formula; space group; method; enthalpy of formation [eV atom⁻¹]
Cu2ZnSiTe2S2; Fmm2; DFT-r2SCAN; -0.4
Ag3S6Sc2Y; C2/m; DFT-r2SCAN; -1.4